Simulation summary

a-SiO2 with 4.1 surface OH sites per nm², etch step (*O)2SiF2 + H(g) → (*O)SiHF2 + *O• (H• breaking the Si-O back bond, from the Si side; once the site has reacted with 1 HF), site with one Si initially coordinated to two F (1.57, 1.58 Å) and two O (1.60, 1.61 Å), cleavage of its 1.61 Å bond, 1.45 nm² surface cell | RPBE//r2SCAN+rVV10 (remark: not checked against measurements; one patch of a glass that a learned potential made; one site of one small amorphous model; the surface is metastable, as it has a lower form) | adsorption energy E_ads before reaction (negative = exothermic) 0.11 eV | product energy relative to the separated reactants at the best site found 1.37 eV
bare amorphous Al2O3, F atom (in F5W; bonded to W, and to Al of the surface; F-W 2.12 Å, F-surface Al 1.78 Å) of reacted WF6 (split into F5W (on Al and O) and F (on Al)), coverage 0.90 per nm² | PBEsol ΔSCF on r2SCAN+rVV10 geometries (remark: not checked against measurements; one small patch, and a learned potential made the glass; other products may be lower; less sure, as electrons probably drifted into a level that the hole pulls down) | F 1s binding energy shift relative to F bonded to W in gas-phase WF6 -0.77 eV